Calculated properties

cluster of 3 manganese atoms on hydroxylated monoclinic HfO2(-111) with 2.3 terminal OH per nm² and 2.3 bridging OH per nm², lowest form found, unreacted with the surface by rev-vdW-DF2 (remark: the same calculation in r2SCAN+rVV10 missed its lab check) -> −E_form per atom of the adsorbed cluster, relative to isolated adatoms (positive = stable) 0.66 eV, per-atom atomization energy of the supported cluster, to free atoms and the bare surface 1.74 eV
a 5-atom Zn cluster on monolayer WS2, lowest form found, unreacted with the surface by rev-vdW-DF2 (remark: the same calculation in r2SCAN+rVV10 missed its lab check; a larger cell may hold a lower, longer shape) -> −E_form per atom of the adsorbed cluster, relative to isolated adatoms (positive = stable) 0.15 eV, energy to remove one atom from the cluster as an isolated adatom 0.17 eV, excess energy per atom relative to the bulk metal 0.80 eV, per-atom atomization energy of the supported cluster, to free atoms and the bare surface 0.30 eV, E_frag (3 + 2 atoms, fragments adsorbed) 0.33 eV
Sb_4 on TiN(111):NH, with NH in all sites of the next N layer, lowest form found, unreacted with the surface by RPBE (remark: the same calculation in r2SCAN+rVV10 missed its lab check; the intact adatom is only metastable; another search's cluster is lower in this method; an idealized termination) -> −E_form per atom of the adsorbed cluster, relative to isolated adatoms (positive = stable) 1.99 eV, energy to remove one atom from the cluster as an isolated adatom 3.20 eV
a 5-atom Nb cluster on α-cristobalite SiO2(101) with 4.9 F per nm², lowest form found, unreacted with the surface by r²SCAN+rVV10 (remark: this method missed its lab check; rests on an intact structure that is metastable against reacting with the surface) -> −E_form per atom of the adsorbed cluster, relative to isolated adatoms (positive = stable) 3.42 eV, energy to remove one atom from the cluster as an isolated adatom 4.80 eV, excess energy per atom relative to the bulk metal 2.90 eV, per-atom atomization energy of the supported cluster, to free atoms and the bare surface 3.86 eV, E_frag (3 + 2 atoms, fragments adsorbed) 4.96 eV
a 4-atom Zn cluster on θ-TaN(0001), with a full layer of NH in the places of the next N, lowest form found, unreacted with the surface by r²SCAN+rVV10 (remark: this method missed its lab check; a larger cell may hold a lower, longer shape; the program warned about an electronic state; the slab's magnetism may be an artefact; an idealized termination) -> −E_form per atom of the adsorbed cluster, relative to isolated adatoms (positive = stable) 0.42 eV, excess energy per atom relative to the bulk metal 1.06 eV, per-atom atomization energy of the supported cluster, to free atoms and the bare surface 0.63 eV